| crystal | case | method | Bader charge of Ge (ground state) [e] | change in the Bader charge of Ge (from the perfect crystal) [e] |
|---|---|---|---|---|
| germanium (Ge) | Ga-vacancy complex (V$_\text{Ge}$–Ga$_\text{Ge}$), at the measured lattice, charge -3, atom: Ge with 4 Ge at 2.49 to 3.20 Å, 2.0 Å from the defect | r²SCAN | 0.03 | 0.03 |